* Ti2Si2O7 in Fdd2, u: 5.7, double counting: following, bands: r2scan, kelvin: 600: r2SCAN+DMFT at 600 K with U = 5.7 eV, paramagnetic paramagnet's gap by DMFT 2.1 eV, paramagnet's largest lasting local moment along one axis by DMFT 0.98 μB, largest instantaneous local moment along one axis by DMFT 1.29 μB
* FeNi4Ga6 in Immm, double counting: fixed, bands: pbesol, kelvin: 600: PBEsol+DMFT at 600 K with a fixed double counting, paramagnetic paramagnet's gap by DMFT 0.0 eV, mass enhancement by DMFT 1.67, electronic heat capacity coefficient γ by DMFT, per formula unit 18.7 mJ/(mol K²), paramagnet's largest lasting local moment along one axis by DMFT 0.80 μB, largest instantaneous local moment along one axis by DMFT 1.86 μB
* Fe3Ni2Cu3 in P2/m: PBEsol+DMFT at 600 K with a fixed double counting, paramagnetic paramagnet's gap by DMFT 0.0 eV, largest instantaneous local moment along one axis by DMFT 2.58 μB, paramagnet's largest lasting local moment along one axis by DMFT 2.25 μB
* GdFe3Be2 in P6/mmm, double counting: fixed, bands: r2scan, kelvin: 600: r2SCAN+DMFT at 600 K with a fixed double counting, paramagnetic paramagnet's gap by DMFT 0.0 eV, paramagnet's largest lasting local moment along one axis by DMFT 1.10 μB, largest instantaneous local moment along one axis by DMFT 2.01 μB
* Fe6InSn in P-6m2, double counting: fixed, bands: pbesol, kelvin: 600: PBEsol+DMFT at 600 K with a fixed double counting, paramagnetic paramagnet's gap by DMFT 0.0 eV, paramagnet's largest lasting local moment along one axis by DMFT 1.94 μB, largest instantaneous local moment along one axis by DMFT 2.41 μB
* Y4Co5Ru in C2, double counting: fixed, bands: r2scan, kelvin: 600: r2SCAN+DMFT at 600 K with a fixed double counting, paramagnetic paramagnet's gap by DMFT 0.0 eV, paramagnet's largest lasting local moment along one axis by DMFT 0.56 μB, largest instantaneous local moment along one axis by DMFT 1.52 μB
* C11b FeAl2, double counting: fixed, bands: r2scan, kelvin: 600: r2SCAN+DMFT at 600 K with a fixed double counting, paramagnetic paramagnet's gap by DMFT 0.0 eV, lasting local moment by DMFT 0.00 μB, largest instantaneous local moment along one axis by DMFT 1.54 μB
* LaYCo2Ni6B2 in P6/mmm, double counting: fixed, kelvin: 600: PBEsol+DMFT at 600 K with a fixed double counting, paramagnetic paramagnet's gap by DMFT 0.0 eV, mass enhancement by DMFT 2.40, electronic heat capacity coefficient γ by DMFT, per formula unit 69.3 mJ/(mol K²), paramagnet's largest lasting local moment along one axis by DMFT 0.90 μB, largest instantaneous local moment along one axis by DMFT 1.62 μB
* FeO2 in P42/mnm, double counting: fixed, bands: pbesol, kelvin: 600: PBEsol+DMFT at 600 K with a fixed double counting, paramagnetic paramagnet's gap by DMFT 0.0 eV, paramagnet's largest lasting local moment along one axis by DMFT 1.71 μB, largest instantaneous local moment along one axis by DMFT 2.25 μB
* Fe3Pd in Pm-3n, double counting: fixed, bands: r2scan, kelvin: 600: r2SCAN+DMFT at 600 K with a fixed double counting, paramagnetic paramagnet's gap by DMFT 0.0 eV, paramagnet's largest lasting local moment along one axis by DMFT 2.26 μB, largest instantaneous local moment along one axis by DMFT 2.61 μB
* VGe2 (vanadium digermanide) in P6222, double counting: fixed, bands: pbesol, kelvin: 600: PBEsol+DMFT at 600 K with a fixed double counting, paramagnetic paramagnet's gap by DMFT 0.0 eV, mass enhancement by DMFT 1.30, electronic heat capacity coefficient γ by DMFT, per formula unit 8.6 mJ/(mol K²), paramagnet's largest lasting local moment along one axis by DMFT 0.30 μB, largest instantaneous local moment along one axis by DMFT 1.92 μB
* MnZn2As2 in R-3m, double counting: fixed, bands: r2scan, kelvin: 600: r2SCAN+DMFT at 600 K with a fixed double counting, paramagnetic paramagnet's gap by DMFT 0.0 eV, paramagnet's largest lasting local moment along one axis by DMFT 4.28 μB, largest instantaneous local moment along one axis by DMFT 4.34 μB
* NiTi7N8 in Fm-3m, double counting: fixed, bands: pbesol, kelvin: 600: PBEsol+DMFT at 600 K with a fixed double counting, paramagnetic paramagnet's gap by DMFT 0.0 eV, mass enhancement by DMFT 2.32, electronic heat capacity coefficient γ by DMFT, per formula unit 85.5 mJ/(mol K²), paramagnet's largest lasting local moment along one axis by DMFT 1.19 μB, largest instantaneous local moment along one axis by DMFT 1.43 μB
* Co7Pt in Fm-3m, double counting: fixed, bands: pbesol, kelvin: 600: PBEsol+DMFT at 600 K with a fixed double counting, paramagnetic paramagnet's gap by DMFT 0.0 eV, mass enhancement by DMFT 2.38, electronic heat capacity coefficient γ by DMFT, per formula unit 123.0 mJ/(mol K²), paramagnet's largest lasting local moment along one axis by DMFT 0.97 μB, largest instantaneous local moment along one axis by DMFT 1.70 μB
* Fe3Rh in Fm-3m, double counting: fixed, bands: r2scan, kelvin: 600: r2SCAN+DMFT at 600 K with a fixed double counting, paramagnetic paramagnet's gap by DMFT 0.0 eV, paramagnet's largest lasting local moment along one axis by DMFT 2.44 μB, largest instantaneous local moment along one axis by DMFT 2.70 μB
* Co7Ni in Fm-3m, double counting: fixed, bands: r2scan, kelvin: 600: r2SCAN+DMFT at 600 K with a fixed double counting, paramagnetic paramagnet's gap by DMFT 0.0 eV, paramagnet's largest lasting local moment along one axis by DMFT 0.61 μB, largest instantaneous local moment along one axis by DMFT 1.56 μB
* V3ZnN in Cmcm, double counting: fixed, bands: pbesol, kelvin: 600: PBEsol+DMFT at 600 K with a fixed double counting, paramagnetic paramagnet's gap by DMFT 0.0 eV, mass enhancement by DMFT 1.30, electronic heat capacity coefficient γ by DMFT, per formula unit 10.6 mJ/(mol K²), paramagnet's largest lasting local moment along one axis by DMFT 0.23 μB, largest instantaneous local moment along one axis by DMFT 1.92 μB
* Nb10C7 in C2/m: PBEsol+DMFT at 600 K with a fixed double counting, paramagnetic paramagnet's gap by DMFT 0.0 eV, mass enhancement by DMFT 1.09, electronic heat capacity coefficient γ by DMFT, per formula unit 15.6 mJ/(mol K²), largest instantaneous local moment along one axis by DMFT 1.69 μB, paramagnet's largest lasting local moment along one axis by DMFT 0.08 μB
* NiPd2Hg in P4/mmm, double counting: fixed, bands: r2scan, kelvin: 600: r2SCAN+DMFT at 600 K with a fixed double counting, paramagnetic paramagnet's gap by DMFT 0.0 eV
* ScZr3Fe3RuSn4 in Pm, double counting: fixed, bands: r2scan, kelvin: 600: r2SCAN+DMFT at 600 K with a fixed double counting, paramagnetic paramagnet's gap by DMFT 0.0 eV, paramagnet's largest lasting local moment along one axis by DMFT 1.54 μB, largest instantaneous local moment along one axis by DMFT 2.20 μB
* CoPd6PtSi4 in P-62m, double counting: fixed, bands: pbesol, kelvin: 600: PBEsol+DMFT at 600 K with a fixed double counting, paramagnetic paramagnet's gap by DMFT 0.0 eV, mass enhancement by DMFT 2.62, electronic heat capacity coefficient γ by DMFT, per formula unit 64.8 mJ/(mol K²), paramagnet's largest lasting local moment along one axis by DMFT 1.09 μB, largest instantaneous local moment along one axis by DMFT 1.63 μB
* Ni4AlAs3 in P-6m2: r2SCAN+DMFT at 600 K with a fixed double counting, paramagnetic paramagnet's gap by DMFT 0.0 eV, mass enhancement by DMFT 1.21, electronic heat capacity coefficient γ by DMFT, per formula unit 10.9 mJ/(mol K²), largest instantaneous local moment along one axis by DMFT 1.02 μB, paramagnet's largest lasting local moment along one axis by DMFT 0.06 μB
* Fe5Pt2 in R-3m, j: 0.95, double counting: fixed, bands: r2scan, kelvin: 600: r2SCAN+DMFT at 600 K with J = 0.95 eV and a fixed double counting, paramagnetic paramagnet's gap by DMFT 0.0 eV, paramagnet's largest lasting local moment along one axis by DMFT 2.65 μB, largest instantaneous local moment along one axis by DMFT 2.84 μB
* HfTi2C2 in R-3m: r2SCAN+DMFT at 600 K with a fixed double counting, paramagnetic paramagnet's gap by DMFT 0.0 eV, mass enhancement by DMFT 1.11, electronic heat capacity coefficient γ by DMFT, per formula unit 7.2 mJ/(mol K²), largest instantaneous local moment along one axis by DMFT 1.51 μB, paramagnet's largest lasting local moment along one axis by DMFT 0.09 μB